Computed values

According to MS1, N2 O1 Ti2 in I4/mmm, tetragonal (remark: doubtful) has a reciprocal of the direction-averaged inverse hole effective mass of 0.528 m_0.